{"compound": "hcp Y (0001)", "space_group": "P63/mmc", "system": "8.4 Å film", "method": "PBE", "remark": "doubtful: it includes the strain energy of another functional's geometry", "E_surf [J/m2]": 1.0}
{"compound": "monoclinic V2Mo8Ge3Si3", "space_group": "C2", "method": "PBE", "volume [A^3/atom]": 15}
{"compound": "KHg2", "space_group": "Imma", "method": "LDA", "remark": "doubtful: it includes the strain energy of another functional's geometry", "ΔEf [eV/atom]": -0.3, "experimental value": "formation enthalpy -18.5 kcal/mol (orthorhombic, 298 K)"}
{"compound": "rhombohedral Be3ZnS2Te2", "space_group": "R3m", "method": "PET-OMat-S+D3(BJ) (machine-learned potential)", "bulk modulus K [GPa]": 72}
{"compound": "zircon-type ZrSiO4 (110)", "system": "9.3 Å film", "method": "LDA", "E_surf [J/m2]": 1.5}
{"compound": "rhombohedral In2Ga3PAs4 (11-20)", "space_group": "R3m", "system": "6.1 Å film", "method": "HSE06+D3(BJ)", "calculated band-gap energy [eV]": 1.0}
{"compound": "tetragonal Ru2ZnSi (110)", "space_group": "P4/mmm", "system": "4.1 Å film", "method": "PBEsol", "E_surf [J/m2]": 2.4}
{"compound": "tetragonal Al8SbAs5Bi2", "space_group": "I-42m", "method": "PET-OMAD-S (machine-learned potential)", "bulk modulus K [GPa]": 57}
{"compound": "ZrPtS2Se2", "space_group": "Pm", "method": "r2SCAN+rVV10", "remark": "doubtful: it includes the strain energy of another functional's geometry", "ΔEf [eV/atom]": -1.0}
{"compound": "orthorhombic InGa3N2As2", "space_group": "Fmm2", "method": "PET-OMat-S (machine-learned potential)", "Voigt–Reuss–Hill shear modulus [GPa]": 41.58, "polycrystalline Young's modulus (Hill) [GPa]": 107.4, "largest normal-mode wavenumber at the simulation cell's Brillouin-zone center [1/cm]": 488.7, "E_mix (ref. Ga2NAs and In2NAs, both P-4m2) [meV atom⁻¹]": 5.530, "isotropic Poisson ratio (VRH)": 0.291, "empirically estimated Vickers hardness [GPa]": 6.278}
{"compound": "tetragonal PbFBr", "space_group": "P4/nmm", "system": "two-dimensional (2D) nanosheet, 2 layers", "method": "LDA", "EA [eV]": 4.7}
{"compound": "Mo2S3Se", "space_group": "C2/m", "system": "sheet, 1 layer", "method": "LDA", "remark": "doubtful", "EA [eV]": 4.5}
{"compound": "Si2CGe", "space_group": "R3m", "method": "PET-MAD-S 1.6 (machine-learned potential)", "volume [A^3/atom]": 15}
{"compound": "orthorhombic Y2GaSn2As (010)", "space_group": "Amm2", "system": "4.4 Å film", "method": "PBE", "vacuum work function [eV]": 3.3}
{"compound": "rhombohedral KRbSn2O3", "space_group": "R-3m", "system": "V_Sn^{0}, 28-atom cell, from the pure elements", "method": "r2SCAN", "remark": "doubtful: it includes the strain energy of another functional's geometry", "E_form [eV]": 4.5}
{"compound": "tetragonal Ba2MnFeO6", "space_group": "P4/mmm", "method": "PBEsol", "elastic modulus C13 [GPa]": 109.6, "elastic modulus C33 [GPa]": 255.1, "elastic modulus C44 [GPa]": 123.7, "maximum local spin moment [μ_B]": 2.695}